orthorhombic VNb intermetallic [Cmmm]; HSE06; density of states within about 0.2 eV of the Fermi level 1.168 states/eV per atom; mean Fermi velocity 5.088 10⁵ m/s